gas-phase reaction SrCp2 + NH3 → SrCp(NH2) + CpH
functional: ωB97M-V//PBE0-D3(BJ)
remark: not checked against measurements
Gibbs free energy of reaction at 700 K and 1 bar: 120 kJ mol⁻¹